DFT results

time-dependent LDA predicts that the tantalum technetium silicide TaTc2Si (space group Fm-3m) has a TDDFT principal electron energy-loss peak position of 24.3 eV.